Simulation summary

1. one Y atom on free-standing monolayer h-BN with a six-atom hole (one ring) whose 6 rim atoms each carry one H, where it lands, in a periodic sheet of 72 atoms: HSE06+rVV10 on r2SCAN+rVV10 geometries HOMO energy relative to the vacuum level on the atom's side -3.53 eV, E_LUMO − E_vac (atom side) -1.97 eV
2. one In atom on free-standing monolayer h-BN with a single B vacancy, where it lands, in a periodic sheet of 71 atoms: r2SCAN+rVV10 HOMO energy relative to the vacuum level on the atom's side -5.54 eV, E_LUMO − E_vac (atom side) -3.50 eV
3. one manganese atom on an unsupported 1H-phase WSe2 monolayer with one selenium vacancy on the upper side, adsorbed state reached from the upper face, periodic substrate layer of 80 atoms: r2SCAN+rVV10 HOMO energy relative to the vacuum level on the atom's side -5.08 eV, E_LUMO − E_vac (atom side) -3.80 eV
4. Pt single atom on pristine 1T-phase HfSe2 monolayer, free-standing, adatom at its adsorption site, supercell with 48 sheet atoms: r2SCAN+rVV10 HOMO energy relative to the vacuum level on the atom's side -5.91 eV, E_LUMO − E_vac (atom side) -4.88 eV
5. single Ta atom on Se-deficient freestanding monolayer 1T-HfSe2, with a closest pair of Se atoms removed from the top and bottom surfaces, adatom at its adsorption site, supercell with 46 sheet atoms: HSE06+rVV10 on r2SCAN+rVV10 geometries (remark: the spin state depends on the k-mesh) HOMO energy relative to the vacuum level on the atom's side -4.81 eV, E_LUMO − E_vac (atom side) -4.51 eV
6. one Ta atom on a perfect, vacancy-free 1H-MoTe2 ML sheet (freestanding), adatom at its adsorption site, supercell with 63 sheet atoms: HSE06+rVV10 on r2SCAN+rVV10 geometries HOMO energy relative to the vacuum level on the atom's side -4.49 eV, E_LUMO − E_vac (atom side) -3.65 eV
7. free-standing pristine monolayer 1H-WSe2, at 2% biaxial tension: r2SCAN+rVV10 energy of the highest occupied state referenced to the vacuum level -5.44 eV, E_LUMO vs. vacuum -3.98 eV
8. lone gold atom on a free-standing one-layer 1T-PtSe2 membrane with one missing Se atom in the top face, adsorbed state reached from the upper face, periodic substrate layer of 47 atoms: HSE06+rVV10 on r2SCAN+rVV10 geometries HOMO energy relative to the vacuum level on the atom's side -4.98 eV, E_LUMO − E_vac (atom side) -4.34 eV
9. Au adatom on free-standing single-layer hexagonal BN with a four-atom vacancy (one N plus its three nearest neighbours) whose 6 rim atoms are singly H-terminated, adatom at its adsorption site, supercell with 74 sheet atoms: HSE06+rVV10 on r2SCAN+rVV10 geometries HOMO energy relative to the vacuum level on the atom's side -5.64 eV, E_LUMO − E_vac (atom side) -3.82 eV
10. free-standing h-BN monolayer with one B vacancy, the 3 atoms bordering it swapped for O, plus one Pb adatom, adatom at its adsorption site, supercell with 71 sheet atoms: HSE06+rVV10 on r2SCAN+rVV10 geometries HOMO energy relative to the vacuum level on the atom's side -3.90 eV, E_LUMO − E_vac (atom side) -2.18 eV
11. Rh single atom + 21.8° 5/7 tilt GB (B-B bonds) in free-standing h-BN monolayer, adsorbed state reached from the upper face, periodic substrate layer of 96 atoms: HSE06+rVV10 on r2SCAN+rVV10 geometries (remark: the cell has a second, opposite boundary) HOMO energy relative to the vacuum level on the atom's side -5.22 eV, E_LUMO − E_vac (atom side) -2.53 eV
12. Ir single atom + V_Se(top) + V_Se(bottom), same column, in free-standing 1H-WSe2 monolayer, adatom at its adsorption site, supercell with 79 sheet atoms: HSE06+rVV10 on r2SCAN+rVV10 geometries HOMO energy relative to the vacuum level on the atom's side -5.35 eV, E_LUMO − E_vac (atom side) -3.92 eV